DFT results

BaRbCl3 [R-3, rhombohedral], on the lattice of RbPbCl3 by GW (G₀W₀@r2SCAN) → computed band gap E_g 8.19 eV
InCdAg6 [P4/mmm, tetragonal] by DFT-PBEsol → formation energy -0.06 eV atom⁻¹